optB88-vdW//rev-vdW-DF2 predicts that the bond scission of adsorbed CH3O that gives HCHO* and H* on iridium (111) (remark: the same calculation in rev-vdW-DF2 missed its lab check) has a forward activation barrier from the adsorbed reactant of 0.33 eV.